{"formula": "isolated neutral Na–Mn atom pair", "case": "lowest electronic state found, classical scattering by the repulsive part of the potential, by centre-of-mass energy", "xc": "scalar-relativistic ωB97M-V", "remark": "not checked against measurements", "momentum-transfer cross section (at 100 eV) [Å²]": 2.81, "momentum-transfer cross section (at 300 eV) [Å²]": 1.52, "momentum-transfer cross section (at 1000 eV) [Å²]": 0.698, "momentum-transfer cross section (at 3000 eV) [Å²]": 0.319}
{"formula": "isolated neutral Cu–Lu atom pair", "case": "lowest electronic state found, classical scattering by the repulsive part of the potential, by centre-of-mass energy", "xc": "scalar-relativistic r²SCAN", "remark": "not checked against measurements", "momentum-transfer cross section (at 100 eV) [Å²]": 4.06, "momentum-transfer cross section (at 300 eV) [Å²]": 2.65, "momentum-transfer cross section (at 1000 eV) [Å²]": 1.55, "momentum-transfer cross section (at 3000 eV) [Å²]": 0.874}
{"formula": "isolated neutral K–Ir atom pair", "case": "lowest electronic state found, classical scattering by the repulsive part of the potential, by centre-of-mass energy", "xc": "scalar-relativistic r²SCAN", "remark": "not checked against measurements", "momentum-transfer cross section (at 100 eV) [Å²]": 4.14, "momentum-transfer cross section (at 300 eV) [Å²]": 2.64, "momentum-transfer cross section (at 1000 eV) [Å²]": 1.48, "momentum-transfer cross section (at 3000 eV) [Å²]": 0.772}
{"formula": "isolated neutral F–Y atom pair", "case": "lowest electronic state found, classical scattering by the repulsive part of the potential, by centre-of-mass energy", "xc": "scalar-relativistic PBE0", "remark": "not checked against measurements", "momentum-transfer cross section (at 100 eV) [Å²]": 2.73, "momentum-transfer cross section (at 300 eV) [Å²]": 1.67, "momentum-transfer cross section (at 1000 eV) [Å²]": 0.834, "momentum-transfer cross section (at 3000 eV) [Å²]": 0.374}
{"formula": "an isolated pair of neutral Ti and In atoms", "case": "lowest electronic state found, classical scattering by the repulsive part of the potential, by centre-of-mass energy", "xc": "scalar-relativistic CCSD(T)", "remark": "not checked against measurements", "momentum-transfer cross section (at 100 eV) [Å²]": 4.50, "momentum-transfer cross section (at 300 eV) [Å²]": 2.68, "momentum-transfer cross section (at 1000 eV) [Å²]": 1.41, "momentum-transfer cross section (at 3000 eV) [Å²]": 0.727}
{"formula": "isolated neutral Si–Tl atom pair", "case": "lowest electronic state found, classical scattering by the repulsive part of the potential, by centre-of-mass energy", "xc": "scalar-relativistic ωB97M-V", "remark": "not checked against measurements", "momentum-transfer cross section (at 100 eV) [Å²]": 4.17, "momentum-transfer cross section (at 300 eV) [Å²]": 2.59, "momentum-transfer cross section (at 1000 eV) [Å²]": 1.37, "momentum-transfer cross section (at 3000 eV) [Å²]": 0.688}
{"formula": "isolated neutral He–F atom pair", "case": "lowest electronic state found, classical scattering by the repulsive part of the potential, by centre-of-mass energy", "xc": "scalar-relativistic Hartree-Fock", "remark": "not checked against measurements", "momentum-transfer cross section (at 100 eV) [Å²]": 0.597, "momentum-transfer cross section (at 300 eV) [Å²]": 0.272, "momentum-transfer cross section (at 1000 eV) [Å²]": 0.0912, "momentum-transfer cross section (at 3000 eV) [Å²]": 0.0245}
{"formula": "isolated neutral Li–Cl atom pair", "case": "lowest electronic state found, classical scattering by the repulsive part of the potential, by centre-of-mass energy", "xc": "scalar-relativistic MP2", "remark": "not checked against measurements; less sure, as one determinant describes the pair poorly", "momentum-transfer cross section (at 3000 eV) [Å²]": 0.0815}
{"formula": "an isolated pair of neutral Pd and La atoms", "case": "lowest electronic state found, classical scattering by the repulsive part of the potential, by centre-of-mass energy", "xc": "scalar-relativistic LDA", "remark": "not checked against measurements", "momentum-transfer cross section (at 100 eV) [Å²]": 5.00, "momentum-transfer cross section (at 300 eV) [Å²]": 3.40, "momentum-transfer cross section (at 1000 eV) [Å²]": 2.00, "momentum-transfer cross section (at 3000 eV) [Å²]": 1.09}
{"formula": "isolated neutral Ne–Sn atom pair", "case": "lowest electronic state found, classical scattering by the repulsive part of the potential, by centre-of-mass energy", "xc": "scalar-relativistic PBE0", "remark": "not checked against measurements", "momentum-transfer cross section (at 100 eV) [Å²]": 3.45, "momentum-transfer cross section (at 300 eV) [Å²]": 2.06, "momentum-transfer cross section (at 1000 eV) [Å²]": 1.00, "momentum-transfer cross section (at 3000 eV) [Å²]": 0.472}
{"formula": "an isolated pair of neutral P and Sn atoms", "case": "lowest electronic state found, classical scattering by the repulsive part of the potential, by centre-of-mass energy", "xc": "scalar-relativistic Hartree-Fock", "remark": "not checked against measurements", "momentum-transfer cross section (at 100 eV) [Å²]": 4.08, "momentum-transfer cross section (at 300 eV) [Å²]": 2.43, "momentum-transfer cross section (at 1000 eV) [Å²]": 1.28, "momentum-transfer cross section (at 3000 eV) [Å²]": 0.610}
{"formula": "isolated neutral Ni–Zn atom pair", "case": "lowest electronic state found, classical scattering by the repulsive part of the potential, by centre-of-mass energy", "xc": "scalar-relativistic ωB97M-V", "remark": "not checked against measurements", "momentum-transfer cross section (at 100 eV) [Å²]": 3.51, "momentum-transfer cross section (at 300 eV) [Å²]": 2.19, "momentum-transfer cross section (at 1000 eV) [Å²]": 1.15, "momentum-transfer cross section (at 3000 eV) [Å²]": 0.590}
{"formula": "isolated neutral Ag–Pt atom pair", "case": "lowest electronic state found, classical scattering by the repulsive part of the potential, by centre-of-mass energy", "xc": "scalar-relativistic ωB97M-V", "remark": "not checked against measurements", "momentum-transfer cross section (at 100 eV) [Å²]": 5.44, "momentum-transfer cross section (at 300 eV) [Å²]": 3.57, "momentum-transfer cross section (at 1000 eV) [Å²]": 2.08, "momentum-transfer cross section (at 3000 eV) [Å²]": 1.18}
{"formula": "an isolated pair of neutral Rb and La atoms", "case": "lowest electronic state found, classical scattering by the repulsive part of the potential, by centre-of-mass energy", "xc": "scalar-relativistic ωB97M-V", "remark": "not checked against measurements", "momentum-transfer cross section (at 100 eV) [Å²]": 5.93, "momentum-transfer cross section (at 300 eV) [Å²]": 3.57, "momentum-transfer cross section (at 1000 eV) [Å²]": 1.88, "momentum-transfer cross section (at 3000 eV) [Å²]": 0.998}
{"formula": "isolated neutral Sn–Te atom pair", "case": "lowest electronic state found, classical scattering by the repulsive part of the potential, by centre-of-mass energy", "xc": "scalar-relativistic ωB97M-V", "remark": "not checked against measurements", "momentum-transfer cross section (at 100 eV) [Å²]": 5.64, "momentum-transfer cross section (at 300 eV) [Å²]": 3.68, "momentum-transfer cross section (at 1000 eV) [Å²]": 2.10, "momentum-transfer cross section (at 3000 eV) [Å²]": 1.13}
{"formula": "isolated neutral Cu–Se atom pair", "case": "lowest electronic state found, classical scattering by the repulsive part of the potential, by centre-of-mass energy", "xc": "scalar-relativistic r²SCAN", "remark": "not checked against measurements", "momentum-transfer cross section (at 100 eV) [Å²]": 3.59, "momentum-transfer cross section (at 300 eV) [Å²]": 2.32, "momentum-transfer cross section (at 1000 eV) [Å²]": 1.30, "momentum-transfer cross section (at 3000 eV) [Å²]": 0.661}
{"formula": "isolated neutral Rh–Xe atom pair", "case": "lowest electronic state found, classical scattering by the repulsive part of the potential, by centre-of-mass energy", "xc": "scalar-relativistic r²SCAN", "remark": "not checked against measurements", "momentum-transfer cross section (at 100 eV) [Å²]": 5.40, "momentum-transfer cross section (at 300 eV) [Å²]": 3.54, "momentum-transfer cross section (at 1000 eV) [Å²]": 2.00, "momentum-transfer cross section (at 3000 eV) [Å²]": 1.08}
{"formula": "isolated neutral Hf–Re atom pair", "case": "lowest electronic state found, classical scattering by the repulsive part of the potential, by centre-of-mass energy", "xc": "scalar-relativistic r²SCAN", "remark": "not checked against measurements", "momentum-transfer cross section (at 100 eV) [Å²]": 4.92, "momentum-transfer cross section (at 300 eV) [Å²]": 3.40, "momentum-transfer cross section (at 1000 eV) [Å²]": 2.10, "momentum-transfer cross section (at 3000 eV) [Å²]": 1.25}
{"formula": "an isolated pair of neutral Co and In atoms", "case": "lowest electronic state found, classical scattering by the repulsive part of the potential, by centre-of-mass energy", "xc": "scalar-relativistic MP2", "remark": "not checked against measurements; less sure, as one determinant describes the pair poorly; far from CCSD(T), as second order isn't enough", "momentum-transfer cross section (at 100 eV) [Å²]": 4.39, "momentum-transfer cross section (at 300 eV) [Å²]": 2.72}
{"formula": "an isolated pair of neutral P and Sb atoms", "case": "lowest electronic state found, classical scattering by the repulsive part of the potential, by centre-of-mass energy", "xc": "scalar-relativistic ωB97M-V", "remark": "not checked against measurements; the basis may hold a barely bound electron too tightly", "momentum-transfer cross section (at 3000 eV) [Å²]": 0.616}
{"formula": "isolated neutral Zn–Cs atom pair", "case": "lowest electronic state found, classical scattering by the repulsive part of the potential, by centre-of-mass energy", "xc": "scalar-relativistic CCSD(T)", "remark": "not checked against measurements", "momentum-transfer cross section (at 100 eV) [Å²]": 4.71, "momentum-transfer cross section (at 300 eV) [Å²]": 2.92, "momentum-transfer cross section (at 1000 eV) [Å²]": 1.64, "momentum-transfer cross section (at 3000 eV) [Å²]": 0.862}
{"formula": "isolated neutral S–Cd atom pair", "case": "lowest electronic state found, classical scattering by the repulsive part of the potential, by centre-of-mass energy", "xc": "scalar-relativistic CCSD(T)", "remark": "not checked against measurements", "momentum-transfer cross section (at 100 eV) [Å²]": 3.86, "momentum-transfer cross section (at 300 eV) [Å²]": 2.38, "momentum-transfer cross section (at 1000 eV) [Å²]": 1.27, "momentum-transfer cross section (at 3000 eV) [Å²]": 0.615}
{"formula": "isolated neutral Rh–Tl atom pair", "case": "lowest electronic state found, classical scattering by the repulsive part of the potential, by centre-of-mass energy", "xc": "scalar-relativistic MP2", "remark": "not checked against measurements; far from CCSD(T), as second order isn't enough", "momentum-transfer cross section (at 100 eV) [Å²]": 5.61}
{"formula": "isolated neutral Y–Y atom pair", "case": "lowest electronic state found, classical scattering by the repulsive part of the potential, by centre-of-mass energy", "xc": "scalar-relativistic Hartree-Fock", "remark": "not checked against measurements", "momentum-transfer cross section (at 100 eV) [Å²]": 5.16, "momentum-transfer cross section (at 300 eV) [Å²]": 3.17, "momentum-transfer cross section (at 1000 eV) [Å²]": 1.65, "momentum-transfer cross section (at 3000 eV) [Å²]": 0.851}
{"formula": "isolated neutral Be–In atom pair", "case": "lowest electronic state found, classical scattering by the repulsive part of the potential, by centre-of-mass energy", "xc": "scalar-relativistic CCSD(T)", "remark": "not checked against measurements", "momentum-transfer cross section (at 100 eV) [Å²]": 2.42, "momentum-transfer cross section (at 300 eV) [Å²]": 1.33, "momentum-transfer cross section (at 1000 eV) [Å²]": 0.579, "momentum-transfer cross section (at 3000 eV) [Å²]": 0.241}
{"formula": "isolated neutral B–Ir atom pair", "case": "lowest electronic state found, classical scattering by the repulsive part of the potential, by centre-of-mass energy", "xc": "scalar-relativistic MP2", "remark": "not checked against measurements; far from CCSD(T), as second order isn't enough", "momentum-transfer cross section (at 100 eV) [Å²]": 2.48, "momentum-transfer cross section (at 300 eV) [Å²]": 1.49, "momentum-transfer cross section (at 1000 eV) [Å²]": 0.727, "momentum-transfer cross section (at 3000 eV) [Å²]": 0.334}
{"formula": "isolated neutral Na–Rh atom pair", "case": "lowest electronic state found, classical scattering by the repulsive part of the potential, by centre-of-mass energy", "xc": "scalar-relativistic LDA", "remark": "not checked against measurements", "momentum-transfer cross section (at 100 eV) [Å²]": 3.29, "momentum-transfer cross section (at 300 eV) [Å²]": 1.96, "momentum-transfer cross section (at 1000 eV) [Å²]": 0.979, "momentum-transfer cross section (at 3000 eV) [Å²]": 0.464}
{"formula": "isolated neutral Al–Pd atom pair", "case": "lowest electronic state found, classical scattering by the repulsive part of the potential, by centre-of-mass energy", "xc": "scalar-relativistic Hartree-Fock", "remark": "not checked against measurements", "momentum-transfer cross section (at 100 eV) [Å²]": 3.62, "momentum-transfer cross section (at 300 eV) [Å²]": 2.22, "momentum-transfer cross section (at 1000 eV) [Å²]": 1.10, "momentum-transfer cross section (at 3000 eV) [Å²]": 0.529}
{"formula": "isolated neutral As–Au atom pair", "case": "lowest electronic state found, classical scattering by the repulsive part of the potential, by centre-of-mass energy", "xc": "scalar-relativistic CCSD(T)", "remark": "not checked against measurements", "momentum-transfer cross section (at 100 eV) [Å²]": 4.81, "momentum-transfer cross section (at 300 eV) [Å²]": 3.18, "momentum-transfer cross section (at 1000 eV) [Å²]": 1.80, "momentum-transfer cross section (at 3000 eV) [Å²]": 0.994}
{"formula": "isolated neutral F–Ta atom pair", "case": "lowest electronic state found, classical scattering by the repulsive part of the potential, by centre-of-mass energy", "xc": "scalar-relativistic PBE0", "remark": "not checked against measurements", "momentum-transfer cross section (at 100 eV) [Å²]": 2.89, "momentum-transfer cross section (at 300 eV) [Å²]": 1.81, "momentum-transfer cross section (at 1000 eV) [Å²]": 0.963, "momentum-transfer cross section (at 3000 eV) [Å²]": 0.475}
{"formula": "isolated neutral Co–La atom pair", "case": "lowest electronic state found, classical scattering by the repulsive part of the potential, by centre-of-mass energy", "xc": "scalar-relativistic CCSD(T)", "remark": "not checked against measurements; less sure, as one determinant describes the pair poorly", "momentum-transfer cross section (at 100 eV) [Å²]": 4.00, "momentum-transfer cross section (at 300 eV) [Å²]": 2.66, "momentum-transfer cross section (at 1000 eV) [Å²]": 1.54, "momentum-transfer cross section (at 3000 eV) [Å²]": 0.818}
{"formula": "an isolated pair of neutral Tc and Hg atoms", "case": "lowest electronic state found, classical scattering by the repulsive part of the potential, by centre-of-mass energy", "xc": "scalar-relativistic LDA", "remark": "not checked against measurements", "momentum-transfer cross section (at 100 eV) [Å²]": 5.38, "momentum-transfer cross section (at 300 eV) [Å²]": 3.49, "momentum-transfer cross section (at 1000 eV) [Å²]": 2.05, "momentum-transfer cross section (at 3000 eV) [Å²]": 1.15}